a-GaZnO (Ga:Zn = 1:5), Ga atom (neighbours O at 1.78, 1.80 and 1.81 Å; nearest metal Zn at 2.87 Å; 1.88 Å from the defect) at an O vacancy (charge +2; the missing O was bonded to 2 Ga and 1 Zn; nearest metals Ga at 1.9 Å, Zn at 2.2 Å, Zn at 3.3 Å, Zn at 3.5 Å and Zn at 3.5 Å); r²SCAN (remark: such values missed their lab check; a learned potential made the glass; includes a lasting rearrangement of the glass); C_Q(⁷¹Ga) 60.7 MHz; asymmetry parameter η of the electric field gradient tensor 0.13
a-InGaO (In:Ga = 1:2), Ga atom (bonded to 4 O; 3.23 Å from the defect) at interstitial H (charge -1; as a hydroxyl; nearest metals Ga at 2.4 Å, Ga at 2.5 Å, Ga at 2.5 Å, In at 2.9 Å and Ga at 3.2 Å); LAK on r2SCAN geometries (remark: such values missed their lab check; a learned potential made the glass; metals trap two of the electrons, and in HSE06 such forms are almost never as stable as charge +1); C_Q(⁷¹Ga) -14.6 MHz